Calculated properties

Compound	Case	Functional	Remark	lg of the uptake rate on TiN(100) relative to that on Si3N4, at 250 °C	lg of the uptake rate on TiN(100) relative to that on Si3N4, at 350 °C
bare TiN(100) compared with a-Si3N4 terminated by 4.3 NH2 and 4.3 NH groups per nm²	initial uptake of (1-ethyl-1,4-cyclohexadiene)(ethylbenzene)ruthenium after the inhibitor trimethoxy(propyl)silane (100 Pa; a full layer wherever it stays), partial pressure of the precursor: 10 Pa	transition-state theory on r2SCAN+rVV10 (no better than guessing on published processes)	this method missed its lab check on sticking probabilities; first steps on ideal surfaces, not a film's selectivity; one patch of a glass that a learned potential made; the slab has a lower form; this approach missed its lab check on selectivity	7.9	6.2